Calculated properties

Si–Si bond-breaking reaction of OH⁻ with SiF3-SiF3, a cluster model for silicon, in water, explicit solvation by 3 further H2O, 1 mol dm⁻³ etchant, by an associative mechanism by ωB97M-V/SMD//B3LYP-D4 (remark: this method missed its lab check) => electronic energy of the fourth transition state relative to the separated reactants (Si-O forms and 2 H transfers) -168.3 kJ/mol, electronic energy of the product complex relative to the separated reactants -298.2 kJ/mol
NH2O⁻ attack in aqueous solution that breaks the Si–Si bond of SiHF-Si on a (100)-type edge of a ten-atom silicon cage passivated with hydrogen, explicit solvation by 3 further H2O, 1 mol dm⁻³ etchant, by an associative mechanism by ωB97M-V/SMD//B3LYP-D4 (remark: this method missed its lab check) => electronic energy of the fourth transition state relative to the separated reactants (H transfer) -66.8 kJ/mol, electronic energy of the product complex relative to the separated reactants -189.4 kJ/mol